Crystal, Symmetry, System, Theory, E_vac − E_VBM [eV]
tetragonal NiAg₂Ba₂O₂Se₂(001), "I4/mmm, tetragonal", "terminated by a half-occupied layer of Ag over Se, from the bulk band edges", r2SCAN, 5.24
monoclinic Ga₂Cu₂Se₃S(110), "C2, monoclinic", "terminated by Cu over Se, from the bulk band edges", HSE06, 5.65
tetragonal ordered ZnSe₀.₅S₀.₅(001), "P4̄m2, tetragonal", "terminated by a half-occupied layer of Zn over S, from the bulk band edges", HSE06, 6.07
hexagonal CsV₃O₁₂Se₂(101̄0), "P6₃, hexagonal", "terminated by 2 O over O, from the bulk band edges", r2SCAN, 7.42